Relaxed structures from a DFT study of As on Se's site at the Se core of the 30° Shockley partial in ZnSe (F-43m)

They can include metastable forms and reference structures, such as a clean host or a free molecule. Learned potentials proposed many of the starting structures, and made any amorphous part.

The defect in the dipole's cell (AsSe287Zn288, net moment 1 μB), relaxed in r2SCAN:
576
Lattice="21.4935 -19.6491 0.9503 20.2659 19.6491 -1.1305 0 0 16.0278" pbc="T T T"
Zn 27.232 10.251 -0.515
Se 27.224 12.674 -0.472
Se 15.686 6.117 -0.39
Se 22.66 6.134 -0.351
Zn 17.996 6.928 -0.351
Zn 24.951 6.975 -0.41
Se 17.987 9.387 -0.381
Se 24.931 9.411 -0.426
Zn 13.329 10.179 -0.445
Zn 20.3 10.211 -0.375
Se 13.357 12.657 -0.439
Se 20.315 12.665 -0.352
Zn 15.688 13.459 -0.364
Zn 22.632 13.501 -0.38
Zn 22.718 3.689 -0.27
Se 22.668 15.949 -0.311
Zn 18.079 16.758 -0.267
Se 25.249 -0.419 -0.07
Zn 13.634 0.374 -0.078
Zn 20.614 0.409 -0.085
Zn 27.492 0.469 -0.092
Se 23.121 -3.678 0.095
Zn 18.449 -2.865 0.091
Zn 25.427 -2.877 0.121
Se 16.168 -3.696 0.162
Se 30.206 -3.623 0.23
Se 13.929 -6.994 0.349
Zn 30.188 -6.128 0.321
As 11.52 -0.574 0.284
Zn 11.577 -2.92 0.393
Zn 9.279 -6.175 0.559
Se 9.271 -3.774 0.643
Zn 32.558 -2.915 0.573
Se 37.234 -3.723 0.661
Zn 4.729 -2.855 0.766
Se 39.691 -0.429 0.808
Se 4.803 -0.405 0.868
Se 32.77 -0.418 0.856
Zn 37.415 0.413 0.858
Zn 9.458 0.321 1.02
Zn 2.541 0.432 0.953
Se 37.581 2.86 1.061
Zn 5.116 3.68 1.188
Zn 33.082 3.794 1.205
Se 9.796 2.814 1.32
Se 33.066 6.207 1.277
Zn 30.744 0.671 1.404
Zn 7.516 6.903 1.376
Se 30.753 3.035 1.454
Zn 12.164 3.536 1.549
Se 12.163 6.052 1.518
Zn 28.409 7.031 1.463
Se 28.405 9.45 1.477
Zn 26.088 13.518 1.545
Se 26.129 6.161 1.59
Zn 14.476 6.885 1.602
Se 14.493 9.365 1.566
Se 21.465 9.398 1.626
Zn 16.813 10.183 1.62
Zn 23.771 10.233 1.585
Se 16.841 12.649 1.639
Se 23.775 12.675 1.615
Se 16.948 2.847 1.707
Se 23.897 2.862 1.743
Zn 19.24 3.669 1.738
Zn 26.158 3.729 1.663
Se 19.182 6.124 1.659
Zn 21.484 6.949 1.651
Zn 19.164 13.476 1.657
Se 19.214 15.934 1.728
Zn 21.543 16.779 1.707
Se 21.792 -0.416 1.935
Se 28.71 -0.405 1.937
Zn 17.157 0.393 1.925
Zn 24.066 0.419 1.917
Se 14.905 -0.432 1.959
Se 24.246 -16.763 2.103
Zn 19.639 -15.944 2.134
Se 19.634 -3.681 2.104
Se 26.641 -3.668 2.145
Zn 21.929 -2.867 2.086
Se 19.701 -13.494 2.21
Se 26.657 -13.499 2.213
Zn 22.025 -12.668 2.187
Se 22.042 -10.211 2.211
Zn 24.362 -9.402 2.222
Se 17.388 -6.95 2.24
Se 24.356 -6.938 2.19
Zn 19.69 -6.129 2.185
Zn 26.674 -6.143 2.233
Zn 14.978 -2.866 2.159
Zn 28.963 -2.892 2.19
Zn 15.126 -12.65 2.298
Se 29.017 -10.254 2.304
Se 15.109 -10.223 2.341
Zn 17.416 -9.39 2.255
Se 31.355 -6.951 2.343
Zn 31.338 -9.444 2.391
Zn 12.77 -6.2 2.374
Se 12.745 -3.801 2.36
Zn 10.458 -9.397 2.494
Se 10.447 -6.981 2.547
Zn 33.691 -6.183 2.51
Se 33.737 -3.7 2.579
Zn 8.15 -2.808 2.629
Se 5.839 -3.704 2.75
Zn 36.092 -2.906 2.668
Se 36.236 -0.438 2.848
Zn 40.861 0.418 2.821
Se 8.228 -0.441 2.925
Zn 6.02 0.376 2.873
Zn 33.994 0.461 2.882
Se 1.381 -0.411 2.95
Zn 36.478 3.712 3.077
Se 6.257 2.851 3.188
Se 34.151 2.886 3.187
Zn 8.656 3.527 3.347
Zn 31.911 7.024 3.299
Se 8.667 6.053 3.387
Zn 29.554 3.83 3.474
Se 29.59 6.236 3.454
Zn 10.988 6.879 3.498
Se 11.004 9.373 3.457
Zn 27.24 10.267 3.492
Se 27.241 12.694 3.533
Se 13.425 2.792 3.6
Se 15.684 6.103 3.615
Zn 24.954 6.982 3.597
Se 17.987 9.383 3.626
Se 24.939 9.419 3.581
Zn 13.328 10.177 3.56
Zn 20.3 10.21 3.632
Se 13.357 12.656 3.568
Zn 15.688 13.46 3.643
Zn 22.633 13.503 3.626
Se 27.334 2.894 3.672
Zn 15.717 3.633 3.682
Zn 22.72 3.692 3.737
Se 22.663 6.138 3.657
Zn 17.994 6.922 3.654
Se 20.316 12.664 3.656
Se 22.672 15.951 3.699
Zn 18.08 16.758 3.74
Se 20.437 2.858 3.756
Se 11.465 -0.539 3.861
Se 18.341 -0.417 3.946
Se 25.251 -0.418 3.939
Zn 20.615 0.411 3.926
Zn 27.493 0.47 3.915
Zn 13.675 0.313 3.952
Se 20.767 -16.777 4.128
Zn 23.102 -15.945 4.109
Se 23.123 -3.677 4.103
Zn 18.451 -2.864 4.101
Zn 25.428 -2.876 4.128
Se 23.17 -13.485 4.185
Zn 18.566 -12.664 4.222
Zn 25.504 -12.677 4.209
Se 25.527 -10.209 4.228
Zn 20.883 -9.396 4.215
Se 20.865 -6.944 4.19
Se 27.864 -6.934 4.248
Zn 16.219 -6.127 4.248
Zn 23.174 -6.135 4.186
Se 16.168 -3.69 4.17
Se 30.206 -3.622 4.237
Se 16.249 -13.498 4.289
Se 18.57 -10.218 4.253
Zn 27.857 -9.416 4.288
Zn 30.188 -6.127 4.326
Zn 11.585 -2.872 4.348
Zn 13.952 -9.414 4.361
Se 13.934 -6.992 4.374
Se 11.629 -10.205 4.481
Zn 9.291 -6.122 4.563
Se 9.275 -3.711 4.628
Zn 32.558 -2.915 4.58
Se 37.235 -3.722 4.668
Zn 4.732 -2.848 4.767
Se 39.693 -0.429 4.815
Se 4.81 -0.397 4.887
Se 32.77 -0.418 4.864
Zn 37.417 0.412 4.865
Zn 2.545 0.432 4.966
Se 37.583 2.859 5.068
Zn 5.104 3.693 5.17
Zn 33.083 3.795 5.213
Se 33.068 6.208 5.284
Zn 30.745 0.673 5.411
Se 9.893 2.77 5.399
Zn 7.506 6.927 5.351
Se 30.754 3.037 5.461
Se 12.182 6.088 5.524
Zn 28.412 7.039 5.47
Se 28.41 9.46 5.483
Zn 26.098 13.527 5.547
Zn 12.205 3.602 5.555
Se 26.132 6.166 5.597
Zn 14.498 6.901 5.605
Se 14.5 9.376 5.572
Se 21.469 9.402 5.633
Zn 16.819 10.189 5.626
Zn 23.776 10.24 5.591
Se 16.844 12.654 5.646
Se 23.784 12.684 5.621
Zn 10.262 0.279 5.738
Se 16.947 2.852 5.714
Se 23.899 2.864 5.75
Zn 19.242 3.671 5.744
Zn 26.159 3.733 5.669
Se 19.183 6.126 5.666
Zn 21.485 6.952 5.658
Zn 19.167 13.479 5.664
Se 19.216 15.936 5.736
Zn 21.544 16.781 5.714
Se 21.793 -0.415 5.944
Se 28.711 -0.404 5.944
Zn 17.151 0.402 5.927
Zn 24.067 0.421 5.925
Se 14.888 -0.429 5.987
Se 24.242 -16.761 6.109
Zn 19.641 -15.945 6.14
Se 19.637 -3.681 6.112
Zn 21.932 -2.866 6.094
Se 19.703 -13.494 6.216
Se 26.652 -13.488 6.214
Zn 22.026 -12.668 6.192
Se 22.043 -10.211 6.217
Zn 24.363 -9.401 6.227
Se 17.392 -6.949 6.247
Se 24.357 -6.937 6.196
Zn 19.694 -6.129 6.192
Zn 26.674 -6.142 6.238
Se 26.642 -3.667 6.152
Zn 14.991 -2.868 6.17
Zn 28.963 -2.891 6.197
Zn 15.128 -12.65 6.307
Se 29.015 -10.238 6.302
Zn 17.419 -9.389 6.263
Se 31.356 -6.949 6.349
Se 12.725 -3.733 6.343
Se 15.113 -10.223 6.352
Zn 31.34 -9.442 6.395
Zn 12.761 -6.151 6.372
Zn 10.462 -9.381 6.497
Se 10.448 -6.959 6.548
Zn 33.692 -6.182 6.517
Se 33.738 -3.699 6.585
Zn 36.092 -2.906 6.675
Zn 8.175 -2.846 6.662
Se 5.852 -3.687 6.755
Zn 40.859 0.42 6.829
Se 8.22 -0.421 6.929
Se 36.237 -0.438 6.855
Zn 5.987 0.459 6.875
Zn 33.995 0.461 6.888
Se 1.379 -0.409 6.96
Zn 36.479 3.711 7.084
Se 6.269 2.9 7.179
Se 34.152 2.886 7.194
Zn 8.666 3.639 7.319
Zn 31.912 7.03 7.304
Se 8.661 6.12 7.373
Zn 29.554 3.834 7.48
Se 29.591 6.24 7.459
Zn 10.999 6.893 7.509
Se 11.008 9.384 7.465
Zn 27.243 10.273 7.499
Se 27.244 12.702 7.54
Se 13.443 2.834 7.615
Se 15.69 6.116 7.625
Zn 24.955 6.985 7.604
Se 17.991 9.389 7.633
Se 24.941 9.424 7.588
Zn 13.332 10.182 7.568
Zn 20.304 10.215 7.639
Se 13.359 12.66 7.575
Zn 22.638 13.507 7.633
Se 27.335 2.896 7.678
Zn 15.747 3.652 7.701
Zn 22.72 3.693 7.744
Se 22.664 6.14 7.664
Zn 18.001 6.929 7.664
Se 20.321 12.669 7.662
Zn 15.69 13.461 7.65
Se 22.679 15.957 7.705
Zn 18.081 16.759 7.747
Se 20.436 2.859 7.763
Se 11.469 -0.463 7.921
Se 18.332 -0.415 7.949
Se 25.252 -0.417 7.946
Zn 20.609 0.412 7.931
Zn 27.494 0.472 7.922
Zn 13.709 0.397 7.979
Se 20.766 -16.776 8.136
Zn 23.1 -15.942 8.114
Se 23.124 -3.677 8.111
Zn 18.453 -2.863 8.106
Zn 25.429 -2.875 8.135
Se 23.17 -13.483 8.192
Zn 18.568 -12.664 8.229
Zn 25.502 -12.673 8.214
Se 25.527 -10.206 8.235
Zn 20.885 -9.397 8.222
Se 20.867 -6.944 8.198
Zn 23.176 -6.135 8.193
Se 16.168 -3.689 8.178
Se 30.207 -3.621 8.243
Se 16.251 -13.499 8.297
Se 18.572 -10.218 8.26
Zn 27.856 -9.412 8.293
Se 27.864 -6.931 8.255
Zn 16.221 -6.127 8.252
Zn 30.189 -6.125 8.332
Zn 11.564 -2.858 8.344
Zn 13.949 -9.397 8.36
Se 13.927 -6.971 8.364
Se 11.629 -10.197 8.483
Zn 9.298 -6.132 8.573
Zn 32.559 -2.914 8.587
Se 9.279 -3.709 8.655
Se 37.236 -3.721 8.675
Zn 4.737 -2.84 8.774
Se 39.693 -0.428 8.822
Se 4.824 -0.385 8.886
Se 32.77 -0.417 8.87
Zn 37.416 0.412 8.872
Zn 9.456 0.343 9.037
Zn 2.549 0.434 8.971
Se 37.583 2.859 9.076
Zn 5.102 3.699 9.179
Zn 33.084 3.796 9.218
Se 9.806 2.809 9.348
Se 33.068 6.21 9.288
Zn 30.745 0.674 9.417
Zn 7.5 6.94 9.364
Se 30.755 3.038 9.467
Se 12.163 6.059 9.532
Zn 28.412 7.039 9.476
Se 28.41 9.461 9.49
Zn 12.176 3.554 9.573
Se 26.132 6.167 9.603
Zn 14.481 6.888 9.615
Se 14.495 9.366 9.58
Se 21.47 9.403 9.64
Zn 16.815 10.184 9.633
Zn 23.777 10.241 9.598
Se 23.784 12.684 9.628
Zn 26.098 13.527 9.558
Se 16.951 2.851 9.729
Zn 26.159 3.733 9.676
Se 19.185 6.126 9.675
Zn 21.487 6.953 9.666
Se 16.843 12.651 9.653
Zn 19.166 13.478 9.67
Se 19.217 15.936 9.742
Zn 21.546 16.781 9.72
Se 23.899 2.864 9.756
Zn 19.246 3.671 9.754
Se 21.791 -0.415 9.948
Zn 17.141 0.398 9.934
Zn 24.066 0.421 9.93
Se 14.872 -0.421 9.998
Se 28.712 -0.403 9.951
Se 24.243 -16.759 10.113
Zn 19.641 -15.944 10.148
Se 19.635 -3.681 10.118
Zn 21.931 -2.866 10.1
Se 19.703 -13.494 10.224
Se 26.65 -13.484 10.221
Zn 22.026 -12.668 10.2
Se 22.044 -10.211 10.225
Zn 24.364 -9.401 10.236
Se 24.358 -6.937 10.205
Zn 19.693 -6.129 10.198
Zn 26.675 -6.141 10.246
Se 26.642 -3.666 10.159
Zn 14.978 -2.866 10.172
Zn 28.964 -2.891 10.204
Zn 15.127 -12.646 10.31
Se 15.111 -10.218 10.349
Se 29.013 -10.229 10.31
Zn 17.42 -9.388 10.268
Se 17.391 -6.948 10.253
Se 12.71 -3.717 10.341
Zn 31.34 -9.436 10.402
Se 31.356 -6.945 10.356
Zn 12.762 -6.134 10.368
Zn 10.464 -9.382 10.503
Zn 33.693 -6.18 10.524
Se 10.453 -6.961 10.555
Se 33.737 -3.698 10.592
Zn 36.092 -2.905 10.682
Zn 8.175 -2.847 10.698
Se 5.851 -3.685 10.764
Zn 40.862 0.42 10.835
Se 36.235 -0.437 10.861
Zn 5.97 0.433 10.912
Zn 33.993 0.462 10.895
Se 1.384 -0.409 10.964
Se 8.212 -0.418 10.954
Zn 36.478 3.713 11.091
Se 6.243 2.886 11.19
Se 34.151 2.887 11.2
Zn 8.624 3.633 11.325
Zn 31.912 7.026 11.31
Se 8.652 6.117 11.377
Zn 29.554 3.831 11.486
Se 29.591 6.237 11.465
Zn 10.992 6.893 11.514
Se 11.005 9.383 11.47
Zn 27.24 10.266 11.507
Se 27.238 12.693 11.548
Se 13.424 2.81 11.62
Se 15.682 6.107 11.632
Zn 24.954 6.982 11.611
Se 17.987 9.384 11.64
Se 24.938 9.42 11.595
Zn 13.33 10.181 11.574
Zn 20.301 10.211 11.645
Se 13.358 12.659 11.582
Zn 22.635 13.503 11.641
Se 27.334 2.894 11.684
Zn 15.726 3.641 11.707
Se 22.664 6.138 11.671
Zn 17.994 6.924 11.67
Se 20.317 12.665 11.669
Zn 15.689 13.461 11.656
Se 22.674 15.952 11.712
Se 20.438 2.858 11.771
Zn 22.721 3.692 11.751
Zn 18.079 16.759 11.753
Zn 20.608 0.41 11.934
Zn 27.493 0.47 11.928
Se 11.491 -0.553 11.953
Se 18.331 -0.416 11.951
Se 25.251 -0.419 11.951
Zn 13.667 0.362 12.017
Se 20.768 -16.776 12.143
Zn 23.102 -15.942 12.123
Se 23.124 -3.678 12.117
Zn 18.446 -2.863 12.112
Zn 25.429 -2.877 12.143
Se 23.171 -13.484 12.2
Zn 18.567 -12.664 12.236
Zn 25.502 -12.674 12.226
Se 25.528 -10.207 12.244
Zn 20.885 -9.397 12.23
Se 20.866 -6.945 12.204
Zn 23.176 -6.136 12.201
Se 16.16 -3.687 12.181
Se 16.25 -13.497 12.301
Se 18.571 -10.218 12.266
Zn 27.855 -9.409 12.304
Se 27.864 -6.929 12.264
Zn 16.217 -6.125 12.257
Zn 30.189 -6.125 12.341
Se 30.207 -3.621 12.251
Zn 13.949 -9.4 12.36
Se 13.925 -6.975 12.358
Zn 11.585 -2.877 12.419
Se 11.63 -10.203 12.488
Zn 9.293 -6.148 12.583
Zn 32.559 -2.914 12.594
Se 9.286 -3.732 12.666
Se 37.235 -3.722 12.681
Zn 4.733 -2.851 12.789
Se 39.691 -0.428 12.826
Se 4.81 -0.397 12.91
Se 32.771 -0.417 12.877
Zn 37.415 0.413 12.878
Zn 2.54 0.433 12.984
Zn 9.566 0.365 13.012
Se 37.582 2.86 13.082
Zn 5.097 3.693 13.2
Zn 33.083 3.795 13.225
Se 9.81 2.829 13.338
Se 33.067 6.208 13.296
Zn 30.744 0.672 13.424
Zn 7.5 6.938 13.375
Se 30.753 3.036 13.474
Se 12.163 6.073 13.535
Zn 28.41 7.031 13.483
Se 28.406 9.451 13.496
Zn 12.178 3.574 13.572
Se 26.13 6.162 13.61
Zn 14.482 6.891 13.622
Se 14.494 9.369 13.586
Se 21.467 9.4 13.647
Zn 16.814 10.185 13.64
Zn 23.773 10.238 13.605
Se 23.78 12.681 13.635
Zn 26.095 13.523 13.567
Se 16.949 2.851 13.731
Zn 26.158 3.729 13.683
Se 19.182 6.126 13.68
Zn 21.484 6.951 13.672
Se 16.841 12.65 13.659
Zn 19.164 13.477 13.677
Se 19.213 15.934 13.748
Zn 21.54 16.778 13.727
Se 23.898 2.861 13.764
Zn 19.243 3.671 13.759
Zn 17.156 0.4 13.946
Zn 24.065 0.419 13.936
Se 14.898 -0.431 14.003
Se 21.791 -0.417 13.952
Se 28.71 -0.404 13.958
Se 24.238 -16.761 14.123
Se 19.632 -3.681 14.121
Zn 21.928 -2.867 14.106
Zn 19.641 -15.944 14.155
Se 19.703 -13.493 14.231
Se 26.651 -13.489 14.231
Zn 22.027 -12.669 14.209
Se 22.044 -10.212 14.233
Zn 24.364 -9.403 14.245
Se 24.357 -6.939 14.213
Zn 19.69 -6.129 14.204
Se 26.642 -3.669 14.168
Zn 14.976 -2.873 14.189
Zn 28.963 -2.892 14.212
Zn 15.126 -12.648 14.316
Se 29.013 -10.231 14.318
Zn 17.416 -9.389 14.274
Se 17.387 -6.95 14.257
Zn 26.675 -6.144 14.257
Se 15.108 -10.22 14.353
Zn 31.341 -9.44 14.412
Se 31.356 -6.948 14.364
Zn 12.766 -6.176 14.381
Se 12.73 -3.77 14.375
Zn 10.461 -9.398 14.51
Zn 33.692 -6.182 14.531
Se 10.45 -6.981 14.562
Se 33.737 -3.699 14.6
Zn 8.188 -2.863 14.705
Zn 36.092 -2.905 14.689
Se 5.854 -3.692 14.772
Zn 40.853 0.42 14.842
Se 8.259 -0.429 14.891
Se 36.236 -0.437 14.868
Zn 6.007 0.416 14.917
Zn 33.994 0.462 14.903
Se 1.371 -0.412 14.971
Zn 36.478 3.714 15.097
Se 6.254 2.874 15.198
Se 34.151 2.887 15.207
Zn 8.632 3.629 15.339
Zn 31.91 7.022 15.319
Se 8.655 6.115 15.385
Zn 29.553 3.828 15.494
Se 29.589 6.234 15.473
Zn 10.995 6.886 15.528
Se 11.006 9.378 15.479
Se 13.431 2.838 15.611
Se 27.334 2.892 15.692
Zn 15.731 3.651 15.709
Se 20.436 2.856 15.777
Se 18.342 -0.419 15.961
Zn 23.102 -15.943 16.136
Se 20.767 -16.776 16.151
Se 23.172 -13.485 16.209
Zn 18.565 -12.663 16.242
Zn 25.507 -12.68 16.239
Zn 20.882 -9.396 16.236
Se 20.863 -6.944 16.211
Zn 23.173 -6.136 16.207
Se 16.248 -13.496 16.308
Se 18.568 -10.217 16.273
Se 25.529 -10.211 16.253
Zn 27.86 -9.422 16.32
Se 27.865 -6.938 16.273
Zn 16.216 -6.132 16.266
Zn 13.95 -9.414 16.372
Se 11.627 -10.208 16.499
